Within RPBE//rev-vdW-DF2, the loss of one H atom from adsorbed Ir(CH₂CHCH₂)(CO)₃ to the Ir(111) surface, leaving Ir(CH₂CHCH)(CO)₃* and H*, at a NH precoverage of 5.6 per nm² (cell cross-section 1.61 nm^2) (remark: a bond is so stretched that an adsorbate may be little more than its pieces; a ligand is bound by another atom than usual; the layer rearranges into a higher form than its reference, and a lower one may exist; an adsorbed state may be short-lived; the layer has a lower arrangement that the search missed; the barrier may be far too high, as the path may not begin at the reactant's lowest pose; the search may have missed a lower arrangement of the layer) is found to have a reaction barrier measured from the adsorbed reactant of 0.98 eV.
the reaction HMe-amd* → Me-amd* + H* on Co/Si-terminated CoSi2(110) (HMe-amd: N,N'-dimethylacetamidine, Me-amd: N,N'-dimethylacetamidinate) was studied in harmonic transition-state theory on RPBE//rev-vdW-DF2, where its base-10 logarithm of the forward reaction rate constant in s⁻¹ at 200 °C equals 8.3, its base-10 logarithm of the forward reaction rate constant in s⁻¹ at 300 °C equals 9.2, its base-10 logarithm of the forward reaction rate constant in s⁻¹ at 400 °C equals 9.9, its log10 of the backward rate constant in site⁻¹ s⁻¹ at 300 °C and unit coverages equals 4.7 and its log10 γ at 300 °C, γ = reaction probability per gas-surface collision equals -6.7.
Within HSE06 on r²SCAN geometries, an O atom (bonded to 2 In and 1 Ga; 3.43 Å from the defect) at an O vacancy holding one H (charge -1; as H on metal; the missing O was bonded to 2 In and 1 Ga; nearest metals In at 1.6 Å, In at 2.1 Å, Ga at 2.4 Å, Zn at 3.6 Å and In at 3.9 Å) in amorphous InGaZnO_x (In/Ga/Zn molar ratio 10/1/1) (remark: such values missed their lab check; a learned potential made the glass; it may ionize in a larger cell; metals trap two of the electrons, and in HSE06 such forms are almost never as stable as charge +1) is found to have a NQCC C_Q for ¹⁷O of 4.91 MHz.
Ca/Zr co-doped SrTiO₃ perovskite (4 Ca replacing Sr and 4 Zr replacing Ti per 8 f.u.) (single stress-free SQS, space group P1, pseudocubic axes a ≤ b ≤ c, single-domain response at 0 K and constant strain) was studied in LDA (remark: the same calculation in r2SCAN+rVV10 missed its lab check; the perovskite cell's tilts and polarity may come from its cation order; the cell is polar, so this may be a frozen ferroelectric's response; omits the quantum motion that keeps real SrTiO3 non-polar), where its a-axis large-signal dielectric constant κ for a ±1 MV/cm field swing equals 88.0, its ΔPa at E = 1 MV/cm (stiffer polarity) equals 5.98 μC/cm², its energy storage density (ESD) at 1 MV/cm in the stiffer of the ±a directions equals 2.69 J/cm³, its induced polarization P_ind (1 MV/cm, E ∥ a, softer sense) equals 9.42 μC/cm² and its stored energy density at 1 MV/cm along a (softer field polarity) equals 3.75 J/cm³.
The removal of one surface atom as SiF4(g) on β-Si₃N₄(101̄0) surface bearing 4.5 NH₂ and 4.5 NH per nm², with 6.0 HF per nm² adsorbed (1.32 nm^2 surface supercell) was studied in r²SCAN+rVV10 (remark: not checked against measurements; an upper bound), where its removal energy at the easiest site found, with any ligands taken from the surface equals 3.17 eV.
An unsupported (111) film with a thickness of 2.31 nm, made of titanium aluminide (P4/mmm, no. 123) (slab of 10 atomic layers, Miller indices based on the 4-atom cell) was studied in r2SCAN (remark: this method missed its lab check on elements' work functions; magnetic here, unlike the bulk, perhaps spuriously), where its work function Φ equals 4.35 eV.
A pair made of a C vacancy and a F-for-C substitution in 4H-silicon carbide (C h site and C k site, spin polarization 0 μB at q=+1, 1 μB at q=0, metastable atomic arrangement at q=0) was studied in HSE06 (remark: it has rearranged away from the named sites; such values missed their lab check), where its PL FWHM (0 K, hole capture, initial charge 0) equals 0.40 eV.
Within DD-RSH-CAM, a Zr-for-Al substitution in normal spinel magnesium aluminate is found to have a Zr–O nearest-neighbour bond length for charge -2 of 2.23 Å and a Zr off-site displacement, q = -2 of 0.26 Å.